Calculated properties

SnPbHf2O6 [Amm2, no. 38], (010) in-plane biaxial strain of +2% | PBE | hole eff. mass (directional harmonic avg.) 0.648 m0
ScHF2 [P4/mmm, no. 123] | PBE | hole eff. mass (directional harmonic avg.) 0.674 m0
TiSiC2 [P6_3mc, no. 186] | LDA (remark: doubtful) | hole eff. mass (directional harmonic avg.) 1.567 m0
ordered Sn0.75Si0.25O2 [R-3, no. 148] | PBEsol (remark: doubtful) | hole eff. mass (directional harmonic avg.) 2.400 m0
TiGeSi2O8 [P3m1, no. 156], under 10 GPa | PBEsol+U | hole eff. mass (directional harmonic avg.) 1.815 m0
SnPtS4 [P2/m, no. 10] | LDA | hole eff. mass (directional harmonic avg.) 0.458 m0
luzonite Ga3AlAs4 [P-43m] | r2SCAN | hole eff. mass (directional harmonic avg.) 0.159 m0
Sr2ZrSnO6 [I4/m, no. 87], same cell size and shape as Ba2ZrSnO6 | r2SCAN (remark: doubtful) | hole eff. mass (directional harmonic avg.) 2.126 m0
ilmenite-type CaSnO3, under 9 GPa | PBE+D3(BJ) (remark: doubtful) | hole eff. mass (directional harmonic avg.) 2.124 m0
ordered K0.5Na0.5ZnF3 [Fm-3m, no. 225], uniaxial [001] strain of +3% | revPBE+D3(BJ) (remark: doubtful) | hole eff. mass (directional harmonic avg.) 1.132 m0
GeSb2Se4 [R3m, no. 160] | rev-vdW-DF2 (remark: doubtful: the gap is so narrow that the bands may be inverted) | hole eff. mass (directional harmonic avg.) 0.183 m0
B1 PbSe, (111) in-plane biaxial strain of -1% | PBE (remark: doubtful: the gap is so narrow that the bands may be inverted) | hole eff. mass (directional harmonic avg.) 0.125 m0 [experiment: unstrained PbSe (halite, Fm-3m): hole mass 0.34 m_e]
GaAl4P5 [R3m], +3% biaxial strain in the (0001) plane, other dimensions held | PBEsol | hole eff. mass (directional harmonic avg.) 0.305 m0 | E_strain 22.68 meV/atom | mean in-plane stress σ∥ (positive = tensile) 5.630 GPa
cubic perovskite MgSnO3 | GLLB-SC (remark: doubtful) | hole eff. mass (directional harmonic avg.) 1.450 m0
Al4P2AsSb [Pmm2], -2% biaxial strain in the (010) plane | r2SCAN (remark: doubtful) | hole eff. mass (directional harmonic avg.) 0.362 m0
ordered Sn0.2Si0.8C [I-4m2, no. 119], (100) in-plane biaxial strain of +1.5% | PBE (remark: doubtful) | hole eff. mass (directional harmonic avg.) 0.528 m0
polar orthorhombic ZrO2, (001) in-plane biaxial strain of -1% | PBEsol | hole eff. mass (directional harmonic avg.) 2.041 m0 | E_strain 3.185 meV/atom | mean in-plane stress σ∥ (positive = tensile) -4.617 GPa
Li2Co3TaO8 [R-3m], +2% uniaxial strain along [0001] | PBE | hole eff. mass (directional harmonic avg.) 2.384 m0
ordered Mg0.6Zn0.4Se [I4/mmm, no. 139], under 20 GPa | vdW-DF-cx | hole eff. mass (directional harmonic avg.) 0.388 m0
ordered Sr0.5Ba0.5TiO3 [P4/mmm, no. 123] | PBE (remark: doubtful) | hole eff. mass (directional harmonic avg.) 1.188 m0
AlPO4 [I-4] | GLLB-SC | hole eff. mass (directional harmonic avg.) 4.683 m0
Ba2PbSn3O9 [P4/mmm, no. 123] | LDA (remark: doubtful) | hole eff. mass (directional harmonic avg.) 1.488 m0
ordered Ge1.5Si1.5N4 [P-6, no. 174], (0001) in-plane biaxial strain of -3% | PBEsol | hole eff. mass (directional harmonic avg.) 1.305 m0 | mean in-plane stress σ∥ (positive = tensile) -14.32 GPa
ordered K0.5Na0.5H2N [Pm, no. 6] | LDA (remark: doubtful) | hole eff. mass (directional harmonic avg.) 1.085 m0
PbZnS2 [Cm], -1.5% biaxial strain in the (010) plane | LDA | hole eff. mass (directional harmonic avg.) 0.379 m0
Y3NbO7 [Cmmm, no. 65] | PW91 | hole eff. mass (directional harmonic avg.) 1.519 m0
Ge5SiN8 [I-4], -2.4% biaxial strain in the (001) plane | LDA (remark: doubtful) | hole eff. mass (directional harmonic avg.) 1.415 m0
NaNbO2S [P4/mmm, no. 123] | r2SCAN (remark: doubtful) | hole eff. mass (directional harmonic avg.) 0.484 m0
InAuS3 [C2/c, no. 15], (100) in-plane biaxial strain of -1.2% | PBE | hole eff. mass (directional harmonic avg.) 2.322 m0 | E_strain 1.100 meV/atom | mean in-plane stress σ∥ (positive = tensile) -0.647 GPa
ordered Sn0.25Si0.75C [P-43m, no. 215], uniaxial [111] strain of +1.6% | PBE | hole eff. mass (directional harmonic avg.) 0.618 m0 | E_strain 3.846 meV/atom | σ_uniaxial (tensile > 0) 6.516 GPa
3C-GeC, (001) in-plane biaxial strain of +3% | GFN1-xTB (tight binding) | hole eff. mass (directional harmonic avg.) 0.460 m0 | E_strain 19.12 meV/atom | mean in-plane stress σ∥ (positive = tensile) 7.959 GPa
ordered W0.5Mo0.5Se2 [P-6m2, no. 187], +2.4% biaxial strain parallel to (0001), zero out-of-plane strain | GLLB-SC | hole eff. mass (directional harmonic avg.) 0.828 m0